DFT results

| Formula | Space group | System | Functional | Remark | Change in the relaxed work of separation per As atom (its segregation energy from the crystal to the new surface, negative if it embrittles) [eV] | Relative change in the relaxed work of separation (from the pure crystal's) [%] | Relaxed work of separation (both faces together) [J/m²] |
|---|---|---|---|---|---|---|---|
| Si | Fd3̄m | brittle cleavage along a (111) sheet of As solutes occupying Si lattice sites, Γ_As = 3.9 nm⁻² (1 per 2 primitive 2D cells), cell charge q = 0, cleaved between atomic planes spaced by 2.36 Å | PBEsol on rescaled r2SCAN geometries | not checked against measurements; may depend on the slab's thickness; less certain, as the guest may lift the face's reconstruction | -1.39 | -30.6 | 1.972 |